r2SCAN+D3(BJ) gives a nanosheet of IrNi3Se8 (space group P-3m1) (3L) an E_vac − EF of 5.35 eV.
PET-OMat-S (machine-learned potential) predicts that Ru2Co3Ni5 (space group P3m1) has an arithmetic mean of the Voigt and Reuss shear moduli of 93.40 GPa, an isotropic Young's modulus in the Voigt–Reuss–Hill (VRH) scheme of 244.4 GPa, a single-crystal elastic constant C11 of 357.0 GPa, a single-crystal elastic constant C12 of 163.6 GPa, a single-crystal elastic constant C13 of 128.2 GPa and a single-crystal elastic constant C33 of 361.7 GPa.
HSE06+D3(BJ) predicts that a sheet of HfV2SnS8 (space group Pm) (1 layer) has a maximum local spin moment of 1.126 Bohr magnetons.
PBEsol gives Al substituting for Zn (site 3 of 3) in CdHg4Zn3S8 (space group P3m1) (1 in 9) a substitution energy E_sub of 0.00 eV.
PBEsol gives P substituting for Se (4-fold site) in CsCeCdSe3 (space group Cmcm) (1 in 18) a total spin moment per cell of 5 Bohr magnetons and a maximum local spin moment of 0.861 Bohr magnetons.
r2SCAN+D4 gives the (11-20) surface plane of BaCdOPo (space group P63mc) (thickness t = 8.9 Å) an ionization potential of 4.75 eV.
PBEsol gives Ga_{In} (site 1 of 4) in a sheet of ordered InSe0.75S0.25 (12.5% Ga doping) a theoretical largest Eg near the Fermi energy of 1.681 eV and a theoretical HOMO-LUMO energy gap ΔEHL of 1.681 eV.
GW (G₀W₀@r2SCAN) predicts that In2AlAs3 (space group P21) has a theoretical largest Eg near the Fermi energy of 1.137 eV and a theoretical HOMO-LUMO energy gap ΔEHL of 1.137 eV.
HSE06 predicts that Hf2Pd2Te7Cl (space group P-3m1) (middle dopant pair) has a density of states within about 0.4 eV of the Fermi energy of 0.398 states/eV per atom.
r²SCAN predicts that Co2Pt2Ni5 (space group C2/m) has a magnetic moment of 0.94 Bohr magnetons per atom.
r²SCAN predicts that CsInF3 (space group R-3) has a bulk elastic modulus of 38 GPa.
LDA predicts that the (10-10) surface plane of NiZn2Al6 (space group P-62m) (thickness t = 6.0 Å) has an E_vac − EF of 4.39 eV.
LDA gives Ba2IrZnN (space group P4/mmm) (remark: doubtful: it includes the strain energy of another functional's geometry) a ΔHf of -0.54 eV/atom.
PET-MAD-S 1.6 (machine-learned potential) gives Pd2Pb (space group Pnma) an arithmetic mean of the Voigt and Reuss shear moduli of 18.45 GPa, an isotropic Young's modulus in the Voigt–Reuss–Hill (VRH) scheme of 52.12 GPa, an ω_max(Γ) of the simulation cell of 154.0 cm^-1, a Hill-averaged Poisson ratio of 0.412, a vL (polycrystal) of 3.104 km s⁻¹ and a polycrystalline transverse sound velocity of 1.198 km s⁻¹.
r²SCAN predicts that Fe_{Ga} in V8Ga2C3N3 (space group P-3m1) (25% Fe doping) (remark: doubtful) has a unit-cell parameter a of 2.924 Å, a c lattice constant of 22.30 Å, an avg. dopant–NN distance (12 neighbors) of 2.794 Å and a volumetric strain based on volume per atom of 0.552 %.
PBEsol gives Pb2CdSeTe2 (space group C2/m) a volume per atom of 29.7 Å³ per atom.
r²SCAN gives Cl_{S} in a sheet of SrS2O6 (25% Cl doping) (remark: doubtful) an ionization potential of 6.91 eV.
PBEsol gives the (110) surface plane of NbNi2Sn (space group Fm-3m) (thickness t = 6.5 Å) a density of states within about 0.2 eV of the Fermi energy of 0.968 states/eV per atom.
PET-MAD-S 1.6 (machine-learned potential) predicts that CaY2Au2ZnIn3 (space group Imm2) has a θD from the mean sound velocity of 211.1 K.
HSE06 predicts that the (100) surface plane of AlB5N6 (space group C2) (thickness t = 4.0 Å) has an E_surf of 2.62 J m-2.
PBEsol predicts that V_{O}× (site 2 of 3) in EuB3O6 (space group C2/c) (40-atom supercell) has a density of states within about 0.4 eV of the Fermi energy of 0.879 states/eV per atom, a degree of spin polarisation around EF of 100 %, a total spin moment per cell of 26 Bohr magnetons and a maximum local spin moment of 6.419 Bohr magnetons.
r²SCAN gives Nb5AlSn2 (space group C2/c) (remark: doubtful: the cells may differ in a second way, such as a distortion that only some of them made, so their differences needn't come from the stated change) a density of states within about 0.4 eV of the Fermi energy of 0.586 states/eV per atom.
optB88-vdW predicts that S_{Te} in Pd2Te3 (space group R-3c) (1/18 substitution) has a density of states within about 0.4 eV of the Fermi energy of 0.536 states/eV per atom.
HSE06 predicts that Se_{Te}× (site 1 of 2) in ordered GeSe0.25Te0.75 (space group Cm) (24-atom supercell) has a theoretical largest Eg near the Fermi energy of 0.667 eV and a theoretical HOMO-LUMO energy gap ΔEHL of 0.667 eV.